When SnInCu6 (P-6m2, no. 187) (ε_biax = -0.75% in the (0001) plane) is calculated with DFT (r2SCAN), the cell parameter a is 5.456 Å, the c-axis length is 4.303 Å, the ρ is 9.202 g cm⁻³, the mean NN distance is 2.601 Å, the shortest Cu–neighbor distance in the first coordination shell is 2.559 Å and the longest Cu–X distance (X = first-shell neighbor) is 2.897 Å.
We ran DFT (r2SCAN) on CuCo3LuC (P6/mmm, no. 191) (under uniaxial strain of +1.6% in the [0001] direction) and found that its cell parameter a is 4.925 Å, its c-axis length is 6.722 Å, its ρ is 10.05 g cm⁻³, its mean NN distance is 2.174 Å, its shortest Lu–neighbor distance in the first coordination shell is 2.789 Å and its longest Lu–X distance (X = first-shell neighbor) is 3.361 Å.
When face-centered cubic Ar (under 3 GPa pressure) is calculated with HSE06+D3, the cell parameter a is 4.863 Å, the ρ is 2.308 g cm⁻³, the mean NN distance is 3.438 Å, the shortest Ar–neighbor distance in the first coordination shell is 3.438 Å, the longest Ar–X distance (X = first-shell neighbor) is 3.438 Å and the ΔV/V0 is -32.40 %. Experimentally, Ar (fcc, Fm-3m) at ambient pressure has a = 5.31 Å (4 K) and a density of 1.771 g/cm³ (0 K).
We ran DFT (PBEsol) on CuNi3Co4 (P2/m, no. 10) and found that its cell parameter a is 4.291 Å, its b-axis lattice constant is 2.440 Å, its c-axis length is 8.138 Å, its ρ is 9.406 g cm⁻³, its mean NN distance is 2.432 Å and its lattice parameter β (conventional cell) is 99.91 degrees.
We ran DFT (r2SCAN) on Ni2Co2RuSi10 (R3m, no. 160) (under 12 GPa pressure) and found that its cell parameter a is 3.703 Å, its c-axis length is 46.94 Å, its ρ is 5.517 g cm⁻³, its mean NN distance is 2.254 Å, its shortest Ru–neighbor distance in the first coordination shell is 2.341 Å and its longest Ru–X distance (X = first-shell neighbor) is 2.519 Å.
We ran DFT (r2SCAN) on Fe6Ga2Al (C2/m) and found that its cell parameter a is 4.495 Å, its b-axis lattice constant is 13.13 Å, its c-axis length is 4.319 Å, its ρ is 7.383 g cm⁻³, its mean NN distance is 2.477 Å and its lattice parameter β (conventional cell) is 117.7 degrees.
We ran DFT (r2SCAN) on MoNb2HfC4 (C2/m, no. 12) (under uniaxial strain of +1.5% in the [001] direction) and found that its cell parameter a is 10.46 Å, its b-axis lattice constant is 3.156 Å, its c-axis length is 5.595 Å, its ρ is 9.286 g cm⁻³, its mean NN distance is 2.214 Å and its shortest Nb–neighbor distance in the first coordination shell is 2.197 Å.
We ran DFT (r2SCAN) on YCu7O12 (Im-3) and found that its cell parameter a is 7.236 Å, its ρ is 6.361 g cm⁻³ and its mean NN distance is 1.914 Å.
When Sn2TaS3Te2Se (Cm, no. 8) is calculated with rev-vdW-DF2, the cell parameter a is 14.11 Å, the b-axis lattice constant is 3.677 Å, the c-axis length is 9.392 Å, the ρ is 5.957 g cm⁻³, the mean NN distance is 2.625 Å and the lattice parameter β (conventional cell) is 103.9 degrees.
When La3Y2LuO9 (P3m1) is calculated with DFT (r2SCAN), the cell parameter a is 3.791 Å, the c-axis length is 17.87 Å, the ρ is 6.823 g cm⁻³, the mean NN distance is 2.333 Å and the shortest Y–neighbor distance in the first coordination shell is 2.246 Å.
We ran DFT (r2SCAN) on CoZrSi (Pnma, no. 62) and found that its cell parameter a is 6.454 Å, its b-axis lattice constant is 3.845 Å, its c-axis length is 7.074 Å, its ρ is 6.744 g cm⁻³, its mean NN distance is 2.454 Å and its shortest Si–neighbor distance in the first coordination shell is 2.324 Å.
When Bi2Si3O9 (P63/m, no. 176) is calculated with DFT (r2SCAN), the cell parameter a is 6.835 Å, the c-axis length is 9.519 Å, the ρ is 5.572 g cm⁻³, the mean NN distance is 1.696 Å, the shortest Si–neighbor distance in the first coordination shell is 1.614 Å and the longest Si–X distance (X = first-shell neighbor) is 1.648 Å.